Simulation summary

[rev-vdW-DF2] α-cristobalite SiO2(101) with 4.9 single silanols per nm², band of the antisymmetric C-H stretch of CH3 bonded to N (the higher in wavenumber of 2 such; 5 modes per cell) at the reacting site after the step Mg-O-H* + Hf(NMe2)4 → Mg-O-Hf(NMe2)3* + HNMe2 (earlier: MgCp2 binds at O-H and loses Cp as CpH, then H2O replaces the grafted group's Cp with OH, releasing CpH), 1.6 nm² cell (remark: the product may have lower forms): average interatomic distance in the bonds that stretch = 1.103 Å